With HSE, we obtain for LaY2ScO6 in Cm, No. 8 a smallest interatomic separation of 1.975 Å.